First-principles data

Task: estimate the DFT-PBEsol result for a single Ir adatom on Pt_1ML/Ir(111) (pseudomorphic) (remark: the same calculation in r2SCAN+rVV10 missed its lab check on metal adatoms; functionals disagree on its spin; the added element's arrangement is assumed).
Answer: adsorption energy from the free atom (negative if bound) -5.069 eV